Calculated properties

crystal	system	functional	remark	isotropic HFCC (29Si) of the atom with the largest spin population, charge state 0 [MHz]
a regular Si-Si bond with added F near the interface of SiO2 on Si(001) (model 3)	1.6 Å into the Si from interface 1	HSE06	one site in one model; the passivant doesn't stay bonded at the defect; the defect moves or rebonds away from this site; this method missed its lab check	-228.9